First-principles data

## third transition state in the aqueous cleavage of the Hf-O bond of Hf(OH)3-OSi(OH)3 (a cluster model of a silicate of Hf) by HCl, 3 further explicit waters, etchant at 1 mol/L, its parts already together, a path on which the metal first binds the new group; at this point: Hf-O breaks
B3LYP-D4/C-PCM results
Hf-O distance (bond to the leaving group): 2.808 Å
magnitude of the imaginary frequency: 58 cm-1